DFT results

With HSE, we obtain for a Ti-on-Zr substitution (Ti(Zr)) (site 2 of 2) in rhombohedral C5 V2 Zr3 (R-3m) (1 of 12 replaced) (remark: doubtful: the cells may differ in a second way, such as a distortion that only some of them made, so their differences needn't come from the stated change) a near-Fermi-level density of states (DOS, window half-width ≈ 0.4 eV) of 0.156 states/eV per atom.
With r²SCAN, we obtain for a Bi-on-Sn substitution (Bi(Sn)) in cubic Ni4 Sn1 U1 (F-43m) (1 of 4 replaced) a near-Fermi-level density of states (DOS, window half-width ≈ 0.4 eV) of 0.861 states/eV per atom, a spin polarization near the Fermi level of 55.26 %, a cell spin magnetic moment of 2.115 μB and a maximum spin magnetic moment on a single atom of 1.934 μB.